crystal	system	method	ionization potential (IP) [eV]
double perovskite PtZnLa₂O₆	(010) face, film 8.6 angstroms in thickness	r²SCAN	5.35